2H-SiC, initial structure: wurtzite / LDA / ΔE relative to P63mc (form 1) 3.00 meV atom⁻¹
4H-ZnS (P63mc), started as P63mc (form 2) / WC / ΔE relative to P63mc (form 1) -0.95 meV atom⁻¹